DFT results

Compound; Case; Functional; Remark; Result
(101) surface of α-cristobalite SiO2 with 4.9 Q³ silanols/nm²; band of the O-H stretch of weakly hydrogen-bonded OH bonded to Si (2 modes per cell) at the reacting site after the step Ta-O-H* + HfCl4 → Ta-O-HfCl3* + HCl (earlier: TaCl5 binds at O-H and loses Cl as HCl, then H2O replaces the grafted group's Cl with OH, releasing HCl (four times)), in-plane cell area of 1.6 nm²; rev-vdW-DF2; the product may have lower forms; mean length of the stretching bonds 0.979 Å
amorphous InGaZnO4 with 6.9 OH/nm²; "band of the antisymmetric Si-O stretch of O bonded to Ga and Si (mixed with the Ga-O stretch of O bonded to Ga and Si; one mode per cell) at the reacting site after the step O-H* + O-SiH3* → (O)2SiH2* + H2 (earlier: SiH3(NiPr2) binds at O-H and loses NiPr2 as HNiPr2), in-plane cell area of 1.2 nm²"; r2SCAN+rVV10; "one small patch, and a learned potential made the glass; the product may have lower forms"; "mean length of the stretching bonds 1.630 Å; Cartesian force constant between the bond's two atoms (along the bond) 26.1 eV/Å²; share of the named motion in the band 56 %"